Simulation summary

We ran RPBE on substitutional Ti on Si sites at the (112)[11̄0] symmetric tilt grain boundary of C11b-WSi₂ (area per solute atom of 0.82 nm²) (remark: not checked against measurements; the solute relaxes over 1 Å off that site) and found that its segregation energy from a substitutional site in bulk WSi2 (negative if bound) (most stable site) is -1.42 eV.